a free-standing (111) film of 6 cation layers cut from polar orthorhombic (Pca21) HfO2, polar axis c, with 1 × (OH⁻ added on the positive face and H⁺ added on the negative face), doped with 2 Gd for Hf and 1 O vacancy per 45 Å² cell, dopants in the outermost cation layer at the polarization's negative face by r²SCAN+rVV10 (remark: not checked against measurements; includes a lasting rearrangement of the host; sensitive to the arrangement of H; the k-mesh can miss a band edge; 4f levels left out) → IP of the P+ surface 6.51 eV, ionization energy of the negative polar surface 4.96 eV, electron affinity (EA) on the face with positive polarisation charge 2.69 eV, electron affinity (EA) on the face with negative polarisation charge 1.14 eV, theoretical bandgap (counting any surface states) 3.82 eV
wurtzite ZnS with Cd on 33.3% of the cation sites, stress-free, one quasi-random Zn32Cd16S48 cell, uniform polarization reversal through the layered hexagonal structure by r2SCAN (remark: the same calculation in r2SCAN+rVV10 missed its lab check; real films switch at far lower fields) → Ec (intrinsic, max. path slope, forward) 30.4 MV/cm, Ec,int from the path's maximum slope, backward direction 30.6 MV/cm